Simulation summary

We ran hybrid DFT (HSE06) on K2BC3N3 (space group Fdd2) and found that its V/N is 18.3 Å3/atom.
We ran DFT (r2SCAN) on a (110)-oriented NaLiZnSe₂ surface (space group C2/m) (film 11.4 angstroms in thickness) and found that its CBM depth below vacuum is 2.84 eV.
We ran rSCAN on BaMg₂N₂O₈ (space group P-3) and found that its calculated band-gap energy is 5.18 eV.
When a (010)-oriented Ca₂Fe₂Ge₂N surface (space group C2/m) (film 5.9 angstroms in thickness) is calculated with DFT-PBEsol, the electronic DOS in a window of about ±0.2 eV centered on the Fermi energy is 0.669 states/eV per atom, the spin polarization near the Fermi level is -11.05 % and the maximum local spin moment is 0.999 μ_B.
When chlorine substituting for oxygen (Cl_O) (site 3 of 4) in ordered Mg₀.₅Zn₀.₅O (space group Cmmm) (1-in-12 replacement) is calculated with r2SCAN+D3(BJ), the calculated largest energy gap near the Fermi level is 2.290 eV and the calculated energy of the lowest unoccupied state relative to the highest occupied state is 0.000 eV. Measurements on Mg0.5Zn0.5O (alloy) find a band gap of 4.5 eV (film, metastable solid solution).
When a neutral missing silicon atom (v_Si) (site 4 of 6) in ordered Sn₀.₃Ge₀.₁Si₀.₆ (space group Cm) (30-atom cell, chemical potentials of the pure elements) is calculated with LAK (remark: doubtful: it includes the strain energy of another functional's geometry), the E_f is 1.75 eV.
We ran r2SCAN+SOC on Ta₃V₄Sn (space group P4/mmm) and found that its electronic DOS in a window of about ±0.4 eV centered on the Fermi energy is 1.083 states/eV per atom.
We ran hybrid DFT (HSE06) on LiHSe (space group Ama2) and found that its V/N is 18.4 Å3/atom.